DFT results

r2SCAN gives CsCl-type HgPr a vibrational free energy (50 K) of 9 meV/atom, a vibrational free energy (100 K) of -2 meV/atom, a vibrational free energy (200 K) of -42 meV/atom, a vibrational free energy (298 K) of -94 meV/atom, a vibrational free energy (600 K) of -298 meV/atom and a vibrational free energy (1000 K) of -630 meV/atom.
r2SCAN gives orthorhombic AgTeO5N [Pbcn, No. 60] a vibrational free energy (50 K) of 78 meV/atom, a vibrational free energy (100 K) of 75 meV/atom, a vibrational free energy (200 K) of 60 meV/atom, a vibrational free energy (298 K) of 38 meV/atom, a vibrational free energy (600 K) of -63 meV/atom and a vibrational free energy (1000 K) of -250 meV/atom.
r2SCAN gives monoclinic iron germanide a vibrational free energy (50 K) of 33 meV/atom, a vibrational free energy (100 K) of 30 meV/atom, a vibrational free energy (200 K) of 14 meV/atom, a vibrational free energy (298 K) of -14 meV/atom, a vibrational free energy (600 K) of -141 meV/atom and a vibrational free energy (1000 K) of -368 meV/atom.
r2SCAN predicts that Co3MnSe4 [P-43m] has a vibrational free energy (50 K) of 30 meV/atom, a vibrational free energy (100 K) of 26 meV/atom, a vibrational free energy (200 K) of 6 meV/atom, a vibrational free energy (298 K) of -25 meV/atom, a vibrational free energy (600 K) of -162 meV/atom and a vibrational free energy (1000 K) of -403 meV/atom.